First-principles data

crystal	symmetry	system	method	volume [Å³/atom]
Cd3GaCr8AsS15	Pm, monoclinic	-	DFT-r2SCAN	19.2
Ta12CrAl5C6	P-62m, hexagonal	-	DFT-PBEsol	14.1
Ca3La2N4	C2/m, monoclinic	spin-restricted	DFT-r2SCAN	19.5
Ga2IrO5	P-1, triclinic	-	DFT-r2SCAN	11.3
Cu20Fe2O13	C2, monoclinic	-	r2SCAN+U	13.3
LuIrBe4	F-43m, cubic	-	DFT-r2SCAN	11.4
TiMoC2	P63/mmc, hexagonal	-	DFT-PBEsol	10.3
In3NbS6	P21/m, monoclinic	-	r2SCAN+rVV10	22.4